Simulation summary

WRu3Si2 (P4/mmm), Ge substituting for Si, 25% Ge | r2SCAN+SOC | density of states within about 0.4 eV of the Fermi level: 0.412 states/eV per atom
hexagonal Ag6Al4Y (P-6m2), In on the Ag site (11-fold site), substituted fraction x = 1/18 | rev-vdW-DF2 (remark: doubtful) | density of states within about 0.4 eV of the Fermi level: 0.281 states/eV per atom
tetragonal AlMn2 (I4/mmm) | optB88-vdW | density of states within about 0.4 eV of the Fermi level: 0.839 states/eV per atom
monoclinic S3Se2Sn4Te3 (Cm), Fe on the Sn site (next to 3 S, 2 Se and 1 Te), substituted fraction x = 1/8 | PBEsol | density of states within about 0.4 eV of the Fermi level: 0.389 states/eV per atom | spin polarisation near the Fermi level: -9.14 % | net spin moment of the cell: 0.599 μB | largest spin moment on one atom: 0.611 μB
trigonal AlMn8Ti3 (P3m1), vanadium on the Ti site (next to 3 Al, 12 Mn and 1 Ti), substituted fraction x = 1/9 | PBEsol | density of states within about 0.4 eV of the Fermi level: 1.148 states/eV per atom
hexagonal Ir3NbY2 (P6_3/mmc), Ta on the Nb site, substituted fraction x = 1/6 | PBEsol | density of states within about 0.4 eV of the Fermi level: 0.676 states/eV per atom
Ni2AuSe3 (P-3m1), Ag substituting for Au, 1 in 6 | HISS | density of states within about 0.4 eV of the Fermi level: 0.131 states/eV per atom
hexagonal CoPb3Zr5 (P6_3/mcm), Al on the Co site, substituted fraction x = 1/4 | HISS | density of states within about 0.4 eV of the Fermi level: 0.613 states/eV per atom
cubic Al12Mo (Im-3), Nb on the Mo site, substituted fraction x = 1/4 | PBEsol (remark: doubtful) | density of states within about 0.4 eV of the Fermi level: 0.368 states/eV per atom
Pd13Te3 (Fd-3m), Cd substituting for Pd (next to 10 Pd and 4 Te), 1 in 26 | r2SCAN | density of states within about 0.4 eV of the Fermi level: 0.542 states/eV per atom
trigonal N5Nb3TaV (P3m1), neutral missing Nb atom (site 3 of 3), periodic cell with 40 atoms | PBEsol | density of states within about 0.4 eV of the Fermi level: 0.263 states/eV per atom
full-Heusler Co2FeGe, Cd on the Co site, substituted fraction x = 1/16 | r2SCAN | density of states within about 0.4 eV of the Fermi level: 0.313 states/eV per atom | spin polarisation near the Fermi level: -5.33 % | net spin moment of the cell: 47 μB | largest spin moment on one atom: 3.173 μB
tetragonal PtRh4 (I4/m) | PBEsol | density of states within about 0.4 eV of the Fermi level: 1.451 states/eV per atom
Ba4SrIn6 (P-6m2), Al substituting for In (10-fold site), 1 in 18 | OFR2 | density of states within about 0.4 eV of the Fermi level: 0.690 states/eV per atom
monoclinic La2Mg5Y (C2/m), Zr on the Y site, substituted fraction x = 1/4 | WC | density of states within about 0.4 eV of the Fermi level: 0.844 states/eV per atom
tetragonal AsMnOZn (P4/nmm), neutral O interstitial, periodic cell with 32 atoms | WC | density of states within about 0.4 eV of the Fermi level: 0.391 states/eV per atom | spin polarisation near the Fermi level: 2.15 % | largest spin moment on one atom: 4.152 μB
monoclinic Se3TeZr2 (Cc) | LDA | density of states within about 0.4 eV of the Fermi level: 0.198 states/eV per atom
orthorhombic B4Fe3Mn (Pmm2), Ru on the Fe site (site 3 of 3), substituted fraction x = 1/12 | HSE12 | density of states within about 0.4 eV of the Fermi level: 0.185 states/eV per atom | spin polarisation near the Fermi level: -27.56 % | net spin moment of the cell: 37.46 μB | largest spin moment on one atom: 3.079 μB
rhombohedral C3Ti5V2 (R-3m), B on the C site (site 1 of 2), substituted fraction x = 1/12 | HSE06 (remark: doubtful: the cells may differ in a second way, such as a distortion that only some of them made, so their differences needn't come from the stated change) | density of states within about 0.4 eV of the Fermi level: 0.514 states/eV per atom
hexagonal MoN (P6_3/mmc), O on the N site, dopant: O, 6.25% | LDA | density of states within about 0.4 eV of the Fermi level: 0.475 states/eV per atom
trigonal SiTiZr (P31m) | r2SCAN | density of states within about 0.4 eV of the Fermi level: 0.684 states/eV per atom
monoclinic Mo2N4TaW (C2), neutral antisite W on the Mo sublattice (site 2 of 2), periodic cell with 24 atoms | SOGGA | density of states within about 0.4 eV of the Fermi level: 0.502 states/eV per atom
tetragonal Ag3In (I4/mmm) | HSEsol (remark: doubtful: the k-mesh, or the interpolation on it, may be too coarse) | density of states within about 0.4 eV of the Fermi level: 0.261 states/eV per atom
tetragonal CrGaPt6 (P4/mmm), neutral missing Pt atom (next to 4 Cr and 8 Pt), periodic cell with 32 atoms | PBEsol | density of states within about 0.4 eV of the Fermi level: 0.875 states/eV per atom | spin polarisation near the Fermi level: 44.16 % | net spin moment of the cell: 8.415 μB | largest spin moment on one atom: 2.394 μB
orthorhombic PtSi (Pnma), Li substituting for Pt, 1 in 16 | SOGGA | density of states within about 0.4 eV of the Fermi level: 0.256 states/eV per atom
hexagonal AuCMn2 (P6_3/mmc) | HSE06 | density of states within about 0.4 eV of the Fermi level: 0.335 states/eV per atom | spin polarisation near the Fermi level: -24.82 % | largest spin moment on one atom: 3.205 μB
tetragonal CaP3Rh4 (P4/mmm), neutral antisite P on the Ca sublattice, periodic cell with 32 atoms | r2SCAN | density of states within about 0.4 eV of the Fermi level: 0.371 states/eV per atom
GaGe2Sb (I-42d) | r2SCAN+D3(BJ) | density of states within about 0.4 eV of the Fermi level: 0.045 states/eV per atom
In3Bi3Se8 (R-3m), Ge substituting for Bi, 1 in 6 | r2SCAN | density of states within about 0.4 eV of the Fermi level: 0.204 states/eV per atom
Mg2YPt9 (P4/mmm) | r2SCAN+SOC | density of states within about 0.4 eV of the Fermi level: 0.744 states/eV per atom
cubic Co2La (Fd-3m), Rh on the Co site, dopant: Rh, 25% | PBEsol (remark: doubtful) | density of states within about 0.4 eV of the Fermi level: 1.125 states/eV per atom | spin polarisation near the Fermi level: -41.05 % | net spin moment of the cell: 1.804 μB
rhombohedral K4P2Pt (R-3m) | r2SCAN+SOC | density of states within about 0.4 eV of the Fermi level: 0.628 states/eV per atom